Simulation summary

Compound & Symmetry & Method & Result \\
\hline
monoclinic Ti6Mn7H2 & C2 & r2SCAN meta-GGA & energy relative to the most stable decomposition products 41 meV per atom \\
RuPt3 & Pm-3m & r2SCAN meta-GGA & energy relative to the most stable decomposition products 53 meV per atom; density of states at the Fermi energy 0.96 per eV per atom \\
K2HfS3 & P63/mcm & r2SCAN+rVV10 & energy relative to the most stable decomposition products 9 meV per atom \\
triclinic K6Mn7Sb3O18 & P-1 & r2SCAN+U & energy relative to the most stable decomposition products 25 meV per atom \\
orthorhombic RbFeBeAs2 & Cmme & r2SCAN+rVV10 & energy relative to the most stable decomposition products -36 meV per atom \\
monoclinic Co2Mn2OS3 & C2 & r2SCAN meta-GGA & energy relative to the most stable decomposition products 63 meV per atom \\
MnFeTaO6 & P-421m & r2SCAN meta-GGA & energy relative to the most stable decomposition products 29 meV per atom \\
cubic CaAuPb & F-43m & r2SCAN meta-GGA & energy relative to the most stable decomposition products 16 meV per atom; density of states at the Fermi energy 0.67 per eV per atom \\